* addition channel of the gas-phase MoOCl4 + CH3OH reaction leading to Mo(CH3O)(OH)Cl4: ωB97M-V//ωB97X-D3(BJ) (remark: not checked against measurements) reaction enthalpy at 298 K 18.7 kJ/mol, Gibbs energy of reaction at 100 °C and 1 bar 76.1 kJ/mol, Gibbs energy of reaction at 200 °C and 1 bar 91.8 kJ/mol, Gibbs energy of reaction at 300 °C and 1 bar 107.3 kJ/mol, Gibbs energy of reaction at 400 °C and 1 bar 122.6 kJ/mol
* rearranged form of amorphous InGaZnO4 with OH, recoil ejection of OH from the surface, single trajectory, recoil energy 5.413 eV, whole OH group kicked along the outward surface normal, 1 O–Ga bond to the surface, group's O atom 1.33 Å below the topmost atom, 1.16 nm² cell, 0 K: r²SCAN molecular dynamics (remark: a learned potential made the glass) rise of the OH (at 7.06 fs) 0.54 Å, rise of the OH (at 15.08 fs) 1.06 Å, rise of the OH (at 24.05 fs) 1.53 Å, rise of the OH (at 36.05 fs) 2.02 Å, rise of the OH (at 51.05 fs) 2.52 Å, rise of the OH (at 69.05 fs) 3.00 Å
* α-quartz SiO2 [P3221], F on O's site next to S on O's site, charge -1, atom: F with 1 Si at 1.68 Å, part of the defect: PBEsol ΔSCF on r²SCAN geometries (remark: such values missed their lab check, which had only other elements) core-level F 1s binding-energy shift (relative to F on O's site at charge +1) -6.38 eV
* the reaction CCHCHCHC(C)CHC* → CCHC(C)CHCCHC* + H* on Ru(10-11): rev-vdW-DF2 (remark: not checked against measurements) reaction energy (each species adsorbed separately) -0.43 eV
* one Cl2 molecule on free-standing monolayer h-BN with a ten-atom hole (two fused rings) whose 8 rim atoms each carry one H, the relaxed defect's two sides differ, and one is called the upper: rev-vdW-DF2 on r²SCAN+rVV10 geometries (remark: r2SCAN+rVV10 missed its lab check on the few such cases measured; the molecule can also react with the sheet; partly strain, at r2SCAN+rVV10's lattice constant) energy relative to the free gas (at the transition state for passing through) 0.069 eV, barrier to pass through the sheet from its physisorption well on the upper side 0.37 eV, barrier from its well within the opening to the highest point of its way through 0.111 eV
* hydroxylated m-ZrO2(-111) slab carrying 4.5 bridging OH per nm², reaction [C5H7O2]* + Hf(NMe2)4 → NMe2* + [C5H7O2]Hf(NMe2)3* (Hf(NMe2)4 = tetrakis(dimethylamido)hafnium) at a full inhibitor layer of acetylacetone (enol) (bound by Hacac + OH* → C5H7O2* + H2O; 3.0 per nm²), 1.33 nm² supercell, gas pressure 10 Pa: transition-state theory on rev-vdW-DF2//r²SCAN+rVV10 (remark: not checked against measurements; from a constrained structure, not a true saddle; with estimated vibrations) log10 of the rate constant of the reaction from the adsorbed state in s⁻¹ (250 °C) -33.7
* the reaction cyclo[CH2CH2CH2CH2CHCH]* → cyclo[CH2CH2CH2CHCHCH]* + H* on Mo(321): harmonic transition-state theory on r²SCAN+rVV10//rev-vdW-DF2 (remark: the same calculation in rev-vdW-DF2 missed its lab check on barriers) log10 of the forward rate constant in s⁻¹ (200 °C) 10.6, log10 of the forward rate constant in s⁻¹ (300 °C) 11.1, log10 of the forward rate constant in s⁻¹ (400 °C) 11.4, log10 of the backward rate constant in s⁻¹ (300 °C, per site at unit coverages) 2.6, log10 of the reaction probability per collision from the gas (300 °C) 0.0
* 2H-MoS2:P (P63/mmc, [P] = 7.7×10²⁰ cm⁻³, 2.08% of S sites), bulk layered material, ordered neutral dopants, lattice constants fixed at pristine r2SCAN+rVV10 values, SOC neglected: TASK on r²SCAN+rVV10 geometries (remark: not checked against measurements) shift of the valence band edge on doping (aligned at the host's cores) 0.108 eV, spectral weight kept by the valence band edge 93 %, share of the valence band edge on P 3.9 %, shift of the conduction band edge on doping (aligned at the host's cores) 0.019 eV, spectral weight kept by the conduction band edge 96 %, share of the conduction band edge on P 0.1 %
* B–F bond cleavage in [B(OH)2F-F]⁻ by OH⁻ in aqueous solution, 1 M etchant, +3 explicit H2O, dissociative route: LC-ωPBE-D3(BJ)/SMD//B3LYP-D4 (remark: this method missed its lab check; the change with temperature is unreliable; continuum solvation is poor at so high a charge) log10 of the Eyring rate per bond in s⁻¹ (80 °C, 1 mol/L of etchant) -1.6
* gaseous ZnEt2(py), name: diethyl(pyridine)zinc: binary-encounter-Bethe (BEB) theory on Hartree-Fock orbitals with an ωB97M-V threshold (remark: not checked against measurements) total electron-impact ionization cross section at 8 eV 0.0385 Å², total electron-impact ionization cross section at 10 eV 0.548 Å², total electron-impact ionization cross section at 12 eV 1.58 Å², total electron-impact ionization cross section at 15 eV 4.11 Å², total electron-impact ionization cross section at 20 eV 9.47 Å², total electron-impact ionization cross section at 30 eV 17.5 Å²
* a-HfO2 slab with 6.7 surface OH per nm², reaction Ru(tmm)(CO)3 → Ru(tmm)(CO)2* + CO (Ru(tmm)(CO)3 = tricarbonyl(trimethylenemethane)ruthenium) at a full inhibitor layer of (dimethylamino)trimethylsilane (bound by SiMe3(NMe2) + H* → SiC3H9* + C2H7N; 2.5 per nm²), less one molecule per cell,, 1.19 nm² supercell, gas pressure 10 Pa: transition-state theory on HSE06-D3(BJ)//r²SCAN+rVV10 (remark: not checked against measurements; one patch of a glass that a learned potential made; with estimated vibrations) Arrhenius activation energy of desorption of the gaseous product (250 °C) 0.27 eV, log10 of the rate constant of desorption of the gaseous product in s⁻¹ (250 °C) 11.3
* Si(100)-(2×1) surface with every surface dimer terminated by one Cl per atom, etch step (*Ge)(*Si)SiCl2 + Cl(g) → (*Si)SiCl3 + *Ge• (Cl• breaking the Si-Ge back bond, from the Si side; once the site has reacted with 1 Cl2; Ge in place of one of the site's Si neighbours), 1.18 nm² surface cell: HSE06-D3(BJ)//r²SCAN+rVV10 with a ωB97M-V cluster correction (remark: r2SCAN+rVV10 missed its lab check on barriers; includes the strain of a crowded layer; semilocal DFT tends to lower or remove radicals' barriers; without the halogen atom's spin-orbit coupling) transition-state energy (relative to the separated reactants) -0.14 eV